DFT results

DFT (r2SCAN) predicts that a La$_{3}$PdAg$_{2}$In$_{3}$(10$\bar{1}$0) slab (#189) (La-terminated, with Ag beneath) has an outward shift δz of outer La atoms with respect to mid-slab of -0.21 angstrom.

r²SCAN+rVV10 predicts that a CuZn(OH)$_{3}$Cl(10$\bar{1}$) slab (#11) (Zn-terminated, with Cl beneath) has an outward shift δz of outer Zn atoms with respect to mid-slab of -0.73 angstrom.

r²SCAN+rVV10 gives a (111) slab of Nb(S$_{2}$)(P$_{2}$S$_{6}$) (#64) (S-terminated, with 2 S beneath) an outward shift δz of outer S atoms with respect to mid-slab of 0.19 angstrom.

DFT (r2SCAN) gives the (111) surface of HfZrO4 (P4/nbm) (ending in O over 2 O) an outward shift δz of outer O atoms with respect to mid-slab of -0.01 angstrom.

DFT (r2SCAN) gives a MnPd$_{4}$(121) slab (#87) (MnPd$_{4}$-terminated, with MnPd$_{4}$ beneath) an outward shift δz of outer Pd atoms with respect to mid-slab of -0.01 angstrom and an outward shift δz of outer Mn atoms with respect to mid-slab of -0.07 angstrom.

DFT (r2SCAN) predicts that a HfTi$_{2}$N(110) slab (#65) (terminated by a half layer of Hf, with Ti beneath) has an outward shift δz of outer Hf atoms with respect to mid-slab of -0.26 angstrom.

r²SCAN+U gives a CaWF$_{5}$(10$\bar{2}$) slab (#15) (F-terminated, with CaWF$_{3}$ beneath) an outward shift δz of outer F atoms with respect to mid-slab of -0.21 angstrom.

DFT (r2SCAN) gives a La$_{2}$Al$_{3}$Ge$_{4}$(010) slab (#64) (terminated by a half layer of Al, with Ge beneath) an outward shift δz of outer Al atoms with respect to mid-slab of -0.35 angstrom.

r²SCAN+rVV10 predicts that the (100) surface of SnS (P212121) (ending in Sn over Sn and S) has an outward shift δz of outer Sn atoms with respect to mid-slab of -0.21 angstrom.

r²SCAN+U predicts that a Cs$_{2}$K$_{4}$Fe$_{2}$O$_{5}$(11$\bar{1}$) slab (#12) (Cs-terminated, with K beneath) has an outward shift δz of outer Cs atoms with respect to mid-slab of -0.07 angstrom.

DFT (r2SCAN) predicts that a Ga$_{2}$Al$_{3}$O$_{8}$(110) slab (#12) (O-terminated, with O and Ga beneath) has an outward shift δz of outer O atoms with respect to mid-slab of 0.15 angstrom.

DFT (r2SCAN) predicts that the (10-12) surface of HfNb2C3 (P-3m1) (ending in HfNb2C3 over HfNb2C3) has an outward shift δz of outer Nb atoms with respect to mid-slab of -0.16 angstrom, an outward shift δz of outer C atoms with respect to mid-slab of 0.02 angstrom and an outward shift δz of outer Hf atoms with respect to mid-slab of -0.04 angstrom.

DFT (r2SCAN) predicts that a MnSnSb(001) slab (#69) (terminated by a half layer of Sn, with Sb beneath) has an outward shift δz of outer Sn atoms with respect to mid-slab of 0.11 angstrom.

DFT (r2SCAN) predicts that a triclinic disilver dimolybdate(010) slab (terminated by 2 O, with O beneath) has an outward shift δz of outer O atoms with respect to mid-slab of -0.03 angstrom.

r²SCAN+rVV10 gives the (103) surface of Sr6Bi3O2 (I4/mmm) (ending in Bi over 2 Sr) an outward shift δz of outer Bi atoms with respect to mid-slab of -0.12 angstrom.

DFT (r2SCAN) predicts that a GdZnIn(0001) slab (#194) (terminated by a half layer of Gd, with ZnIn beneath) has an outward shift δz of outer Gd atoms with respect to mid-slab of -0.31 angstrom.

r²SCAN+U predicts that a PbSb2O6-type manganese(II) antimonate(10$\bar{1}$2) slab (O-terminated, with Sb beneath) has an outward shift δz of outer O atoms with respect to mid-slab of 0.12 angstrom.

DFT (r2SCAN) gives a ZnAlON(100) slab (#29) (ZnAlON-terminated, with ZnAlON beneath) an outward shift δz of outer O atoms with respect to mid-slab of -0.08 angstrom, an outward shift δz of outer Zn atoms with respect to mid-slab of -0.27 angstrom, an outward shift δz of outer Al atoms with respect to mid-slab of -0.29 angstrom and an outward shift δz of outer N atoms with respect to mid-slab of 0.00 angstrom.

r²SCAN+rVV10 gives a (10$\bar{1}$10) slab of distrontium nitride (Sr$_{2}$N) (#166) (Sr-terminated, with N beneath) an outward shift δz of outer Sr atoms with respect to mid-slab of -0.11 angstrom.

DFT (r2SCAN) predicts that a Bi$_{2}$Ge$_{2}$O$_{7}$(110) slab (#12) (O-terminated, with O and Bi beneath) has an outward shift δz of outer O atoms with respect to mid-slab of -0.79 angstrom.

DFT (r2SCAN) predicts that a GdNiGe$_{3}$(131) slab (#65) (NiGe$_{3}$-terminated, with 2 Gd beneath) has an outward shift δz of outer Ni atoms with respect to mid-slab of -0.40 angstrom.

DFT (r2SCAN) predicts that the (0001) surface of YAl2Ge2 (P-3m1) (ending in Al over Ge) has an outward shift δz of outer Al atoms with respect to mid-slab of -0.11 angstrom.

DFT (r2SCAN) gives a Ba$_{3}$Ag(010) slab (#63) (Ba-terminated, with 2 Ba beneath) an outward shift δz of outer Ba atoms with respect to mid-slab of 0.02 angstrom.

DFT (r2SCAN) predicts that an In$_{2}$IrO$_{6}$(101) slab (#136) (InO-terminated, with O beneath) has an outward shift δz of outer In atoms with respect to mid-slab of -0.33 angstrom and an outward shift δz of outer O atoms with respect to mid-slab of -0.02 angstrom.

r²SCAN+rVV10 gives a luzonite-type In$_{0.75}$Ga$_{0.25}$As(210) slab (#215) (terminated by a half layer of InGa, with As beneath) an outward shift δz of outer In atoms with respect to mid-slab of -0.71 angstrom and an outward shift δz of outer Ga atoms with respect to mid-slab of -1.17 angstrom.

DFT (r2SCAN) gives a L12-ordered Mn$_{3}$Ir(111) slab (Mn$_{3}$Ir-terminated, with Mn$_{3}$Ir beneath) an outward shift δz of outer Ir atoms with respect to mid-slab of -0.12 angstrom.

DFT (r2SCAN) predicts that a TmNiGa(100) slab (#62) (Tm-terminated, with Ga beneath) has an outward shift δz of outer Tm atoms with respect to mid-slab of -0.26 angstrom.

DFT (r2SCAN) gives a BiGaTeO$_{6}$(11$\bar{2}$0) slab (#149) (terminated by 2 O, with O beneath) an outward shift δz of outer O atoms with respect to mid-slab of -0.02 angstrom.

DFT (r2SCAN) gives the (112̄0) facet of yttrium copper zinc arsenide (YCuZnAs₂) (P3m1, No. 156) (YCuZnAs₂-terminated, with YCuZnAs₂ beneath) an outward shift δz of outer Zn atoms with respect to mid-slab of -0.35 angstrom, an outward shift δz of outer As atoms with respect to mid-slab of 0.15 angstrom, an outward shift δz of outer Cu atoms with respect to mid-slab of -0.37 angstrom and an outward shift δz of outer Y atoms with respect to mid-slab of -0.21 angstrom.

DFT (r2SCAN) gives a β-osmium tetraphosphide(111) slab (P-terminated, with P and Os beneath) an outward shift δz of outer P atoms with respect to mid-slab of 0.04 angstrom.

r²SCAN+rVV10 gives the (010) surface of ScSe2 (P-1) (ending in Se over Se and Sc) an outward shift δz of outer Se atoms with respect to mid-slab of -0.02 angstrom.

r²SCAN+rVV10 predicts that a Sc$_{2}$TeS$_{2}$(001) slab (#71) (terminated by a half layer of Te, with Sc beneath) has an outward shift δz of outer Te atoms with respect to mid-slab of -0.10 angstrom.